DFT results

Calculations on Ta2WVS8 (Imm2, #44) with OFR2 yield a density of states within about 0.4 eV of the Fermi level of 0.537 states/eV per atom.

Calculations on a Cu dopant on a Sn site in rutile SnO2 (1 in every 8 substituted) with DFT-PBEsol (remark: doubtful: the moment doesn't fit the electron count, so bands are partly filled on this k-mesh) yield a net spin moment of the cell of 0.532 μB and a largest spin moment on one atom of 0.212 μB.

Calculations on a slab cut parallel to the (100) plane of Ag8Cu (film thickness ~9 Å, {731}-oriented with respect to the parent cubic axes, Zn in place of the outermost Ag) with DFT (r2SCAN) yield a calculated band gap of 0.0 eV.

Calculations on a neutral Au-on-Ag antisite in Au6Ag2Ge (Cmmm) (27-atom cell, from the pure elements) with hybrid DFT (HSE06) (remark: doubtful: it includes the strain energy of another functional's geometry) yield a formation energy of 0.0 eV.